Computed values

With r2SCAN+rVV10, we obtain for a (0 1 0)-oriented AgGaSeTe surface [Cc, monoclinic] (top layer GaSe, then AgTe) a calculated gap at face of 0.78 eV.